Simulation summary

O2 Si1 (space group No. 141) was studied in DFT-PBEsol, where its ΔE relative to P6322 equals 124.5 meV/atom.